First-principles data

compound & system & functional & remark & average initial-state Al 2p core-level shift (CLS, binding-energy scale) from pristine bulk for 7 atoms in the shell 3.2 Å from the defect center, lower in value of the shell's 2 environments [eV] & initial-state ΔE$_B$(Al 2p) w.r.t. perfect crystal (avg. of 5 atoms at r = 3.2 Å from defect center, higher-valued of 2 site types at this r) [eV] \\
\hline
aluminum nitride & Re substituting for Al (Re$_{Al}$), q = +4 & r2SCAN & such values missed their lab check, which had only other elements & 2.15 & 2.20 \\